Simulation summary

With r2SCAN+D3(BJ)-ATM, we obtain for Li2IBr (space group I-42d) a static dielectric constant ε0 of 4.7.
With DFT-PBEsol, we obtain for SrPdH6 (space group R-3m) (-2.25% uniaxial strain along [0001]) a static dielectric constant ε0 of 14.1.